{"formula": "Sn substituted on the Al site at the (211) twin boundary in CuAl₂ (θ phase)", "case": "solute coverage 1.36 atoms/nm²", "xc": "RPBE", "remark": "not checked against measurements; may include another fault beside the boundary", "segregation energy from the same sort of site in bulk CuAl₂ (negative if bound) at the most stable site [eV]": -0.10}